* InCu in #194, at p = 10 GPa: LDA electronic density of states near the Fermi level (within about 0.2 eV) 0.420 states/eV per atom, mean magnitude of the group velocity on the Fermi surface 10.53 10⁵ m/s
* TaNi in #129, biaxially strained by -0.75% in the (001) plane: r2SCAN electronic density of states near the Fermi level (within about 0.2 eV) 0.504 states/eV per atom, mean magnitude of the group velocity on the Fermi surface 4.822 10⁵ m/s, energy relative to the unstrained structure 1.569 meV atom⁻¹, average in-plane stress (tensile positive) -2.371 GPa
* Cu<sub>3</sub>Ni in #139: HSE06 electronic density of states near the Fermi level (within about 0.2 eV) 0.295 states/eV per atom, mean magnitude of the group velocity on the Fermi surface 8.537 10⁵ m/s
* IrNiGeSi in #31: r2SCAN electronic density of states near the Fermi level (within about 0.2 eV) 0.159 states/eV per atom
* Ta<sub>2</sub>MoRh in #123: optB88-vdW electronic density of states near the Fermi level (within about 0.2 eV) 0.697 states/eV per atom, mean magnitude of the group velocity on the Fermi surface 4.229 10⁵ m/s
* ZnAg in #129: rev-vdW-DF2 electronic density of states near the Fermi level (within about 0.2 eV) 0.261 states/eV per atom
* Sr<sub>2</sub>Rh<sub>3</sub>Zn in #166: AM05+SOC electronic density of states near the Fermi level (within about 0.2 eV) 0.894 states/eV per atom
* MgScAu<sub>2</sub> in #225: HSE06 electronic density of states near the Fermi level (within about 0.2 eV) 0.425 states/eV per atom, mean magnitude of the group velocity on the Fermi surface 8.757 10⁵ m/s
* SrInGa in #156: HSE06 (remark: doubtful: it relaxed to a cell whose proportions differ from the given one's by over 8%) electronic density of states near the Fermi level (within about 0.2 eV) 0.427 states/eV per atom, mean magnitude of the group velocity on the Fermi surface 6.046 10⁵ m/s, Hill shear modulus 26.76 GPa, Young's modulus E in the Hill approximation 64.93 GPa, C11 98.93 GPa, C12 25.72 GPa
* Nb2W in I4/mmm: rMS-RPBEl electronic density of states near the Fermi level (within about 0.2 eV) 0.978 states/eV per atom, mean magnitude of the group velocity on the Fermi surface 5.314 10⁵ m/s
* LaGe<sub>2</sub> in #166: optPBE-vdW electronic density of states near the Fermi level (within about 0.2 eV) 0.634 states/eV per atom, mean magnitude of the group velocity on the Fermi surface 4.274 10⁵ m/s
* CuAlTe2 in R3m: PBEsol electronic density of states near the Fermi level (within about 0.2 eV) 0.095 states/eV per atom